Calculated properties

| Formula | Case | Method | Remark | Log10 of the rate of crossing the barrier in s⁻¹ (from the gas at 1 Torr, per free site, 25 °C) | Log10 of the rate of crossing the barrier in s⁻¹ (from the gas at 1 Torr, per free site, 250 °C) | Log10 of the rate of crossing the barrier in s⁻¹ (from the gas at 1 Torr, per free site, 600 °C) | Log10 of the rate constant of crossing the barrier in s⁻¹ (from the adsorbed state, 25 °C) | Log10 of the rate constant of crossing the barrier in s⁻¹ (from the adsorbed state, 250 °C) | Log10 of the rate constant of crossing the barrier in s⁻¹ (from the adsorbed state, 600 °C) |
|---|---|---|---|---|---|---|---|---|---|
| amorphous SiO2 with 1.4 free OH per nm² | etch step (*O)SiF3 + H2O(g) → *OH + SiF3(OH)(g) (H2O breaking the last Si-O back bond; once the site has reacted with 2 HF), at the Si that starts bonded to F at 1.56, F at 1.57, F at 1.58 and O at 1.59 Å, whose 1.59 Å bond breaks, 1.45 nm² cell | transition-state theory on HSE06-D3(BJ)//r2SCAN+rVV10 | r2SCAN+rVV10 missed its lab check on barriers; a higher saddle may lie on the way; one patch of a glass that a learned potential made; one site of one small amorphous model; the surface is metastable, as it has a lower form | -7.3 | -3.6 | -1.6 | -4.8 | 2.2 | 5.9 |